Simulation summary

Compound  Space group  Theory  Mean interatomic distance between tellurium and its 3 nearest neighbouring atoms [angstrom]
ordered Sn0.5Ge0.5Te0.5Se0.5  Pm, no. 6  rev-vdW-DF2  2.904